Simulation summary

| compound | space group | system | theory | result |
|---|---|---|---|---|
| AgAu3Cs3 | No. 63 | - | r²SCAN+rVV10 | crystal density 7.86 g/cm3; formation energy with respect to competing phases 44 meV/atom; E_coh per atom 2.64 eV per atom; D(EF) 0.23 per eV per atom |
| V2H | C222 | (110) surface | DFT (PBEsol) | work function φ 4.4 eV |
| GeHfNi | No. 216 | - | r²SCAN+rVV10 | incompressibility 161 GPa |
| NiCuBe2 | Fm-3m | spin-orbit: if heavy | phonons alone in r²SCAN, at 300 K | phonon-limited electrical resistivity at 300 K 5.26 μΩ cm; electron λ_mfp (300 K, r2SCAN, any SOC correction applied) 12.1 nm |
| Ag6Al4Ge2O12Sr | No. 12 | - | r²SCAN, for the best-conducting or the mean polarisation | photon energy for an interband contribution of 1 to the imaginary permittivity (light polarized along the best-conducting direction or polarization-averaged) 3.74 eV; lowest plasmon energy (best-conducting or mean polarization) 2.18 eV |
| GaNi2O6Rb | No. 12 | - | r²SCAN+U | crystal density 4.36 g/cm3; formation energy with respect to competing phases 19 meV/atom |
| Sc3Se3S | I4132 | - | r2SCAN meta-GGA | crystal density 4.35 g/cm3; formation energy with respect to competing phases 28 meV/atom; E_coh per atom 5.23 eV per atom; D(EF) 0.41 per eV per atom |
| Bi3Ca3Na | No. 161 | - | DFT (PBEsol) | incompressibility 32 GPa |